First-principles data

- triclinic As2S3 (#2), +1% [010] uniaxial strain: r2SCAN+D3(BJ) hole effective mass mh* harmonically averaged over directions 1.387 mₑ, energy relative to the unstrained structure 0.122 meV/atom, applied uniaxial stress (σ > 0 for tension) 0.224 GPa
- CuNCO (P21/m), -1.5% biaxial strain in the (001) plane: DFT (LDA) hole effective mass mh* harmonically averaged over directions 1.678 mₑ
- C14H12F12I2N2 (P-1), at 4 GPa: DFT (r2SCAN) (remark: doubtful) hole effective mass mh* harmonically averaged over directions 3.441 mₑ
- monoclinic GaSeBr7 (#7), +2% axial strain along [100] at fixed cross-section: r2SCAN+D3(BJ) (remark: doubtful) hole effective mass mh* harmonically averaged over directions 4.024 mₑ
- orthorhombic PbO (#64), with the lattice vectors of SnO: DFT (LDA) hole effective mass mh* harmonically averaged over directions 1.033 mₑ
- matlockite-type BaFI: WC (remark: doubtful) hole effective mass mh* harmonically averaged over directions 0.855 mₑ
- tetragonal Ca4SbAsBr2 (#119): DFT (r2SCAN) hole effective mass mh* harmonically averaged over directions 0.636 mₑ, VRH shear modulus G 19.85 GPa, Hill-averaged Young's modulus 49.01 GPa, elastic tensor component C11 82.89 GPa, elastic tensor component C12 25.93 GPa
- InAl3BN5 (Cm): v2-sregTM (remark: doubtful) hole effective mass mh* harmonically averaged over directions 1.051 mₑ
- GaBPAs (R3m): BEEF-vdW hole effective mass mh* harmonically averaged over directions 0.209 mₑ, VRH shear modulus G 70.10 GPa, Hill-averaged Young's modulus 167.5 GPa, elastic tensor component C11 184.1 GPa, elastic tensor component C12 42.11 GPa
- orthorhombic HfGe2SiO8 (#65): LAK hole effective mass mh* harmonically averaged over directions 1.744 mₑ
- wolframite-type MgWO4 (#13), -0.5% [010] uniaxial strain: DFT-PBEsol (remark: doubtful: two programs disagree under PBEsol) hole effective mass mh* harmonically averaged over directions 3.909 mₑ
- trigonal CaAl2SnO6 (#164): rev-vdW-DF2 hole effective mass mh* harmonically averaged over directions 1.026 mₑ, VRH shear modulus G 58.36 GPa, Hill-averaged Young's modulus 156.1 GPa, elastic tensor component C11 212.5 GPa, elastic tensor component C12 102.1 GPa
- rhombohedral Cs4CdSc2Cl12 (#166), strained +3.38% in shear between [11-20] and [1-100]: DFT-PBEsol (remark: doubtful) hole effective mass mh* harmonically averaged over directions 1.643 mₑ
- GaBN2 (P3m1): DFT (r2SCAN) hole effective mass mh* harmonically averaged over directions 0.669 mₑ
- O1-NiO2 (#164), -1.5% [0001] uniaxial strain: rVV10 (remark: doubtful: it relaxed to a cell whose proportions differ from the given one's by over 8%) hole effective mass mh* harmonically averaged over directions 3.251 mₑ, energy relative to the unstrained structure 0.351 meV/atom, applied uniaxial stress (σ > 0 for tension) -0.783 GPa
- Cu2CdSiTe4 (Ama2): TM hole effective mass mh* harmonically averaged over directions 0.198 mₑ, 50th-percentile optical transition energy 3.257 eV
- monoclinic Bi4S3Te3 (#8), biaxially strained by +3% in the (0001) plane: rev-vdW-DF2 (remark: doubtful: it relaxed to a cell whose proportions differ from the given one's by over 8%) hole effective mass mh* harmonically averaged over directions 0.225 mₑ, energy relative to the unstrained structure 12.26 meV/atom, direction-averaged in-plane stress σip (positive for tension) 2.120 GPa
- hexagonal Li2NbVTe4 (#187): DFT (r2SCAN) (remark: doubtful: the gap is so narrow that the bands may be inverted) hole effective mass mh* harmonically averaged over directions 1.126 mₑ
- monoclinic GaCl2 (#8): DFT (r2SCAN) hole effective mass mh* harmonically averaged over directions 0.852 mₑ
- InB3N4 (Amm2), +0.75% biaxial strain in the (010) plane: DFT (r2SCAN) hole effective mass mh* harmonically averaged over directions 0.618 mₑ, energy relative to the unstrained structure 1.655 meV/atom, direction-averaged in-plane stress σip (positive for tension) 3.841 GPa
- 1T-HfSe2, +3% [0001] uniaxial strain: GLLB-SC hole effective mass mh* harmonically averaged over directions 0.299 mₑ
- rhombohedral LiLa2FeO6 (#148): HSEsol (remark: not the ground state) hole effective mass mh* harmonically averaged over directions 1.459 mₑ, largest atomic spin magnetic moment 2.699 Bohr magnetons
- cubic Ar (#225), at a pressure of 4 GPa: r2SCAN+D3(BJ) (remark: doubtful) hole effective mass mh* harmonically averaged over directions 1.577 mₑ
- triclinic KCdFBrCl (#1): DFT (r2SCAN) (remark: doubtful) hole effective mass mh* harmonically averaged over directions 3.729 mₑ